{"compound": "LaY3Se4", "space_group": "P6_3/mmc", "method": "r2SCAN+rVV10", "reflectance (450 nm) [%]": 13, "reflectance (550 nm) [%]": 47, "reflectance (633 nm) [%]": 68, "reflectance (650 nm) [%]": 70}
{"compound": "omega-phase titanium", "method": "r2SCAN meta-GGA", "reflectance (450 nm) [%]": 55, "reflectance (550 nm) [%]": 58, "reflectance (633 nm) [%]": 60, "reflectance (650 nm) [%]": 60}
{"compound": "Sr2Au4GeSb3", "space_group": "P-4m2", "method": "r2SCAN+rVV10", "reflectance (450 nm) [%]": 46, "reflectance (550 nm) [%]": 49, "reflectance (633 nm) [%]": 47, "reflectance (650 nm) [%]": 47}
{"compound": "CaNiGeSi", "space_group": "Cmcm", "method": "r2SCAN meta-GGA", "reflectance (450 nm) [%]": 41, "reflectance (550 nm) [%]": 40, "reflectance (633 nm) [%]": 42, "reflectance (650 nm) [%]": 43}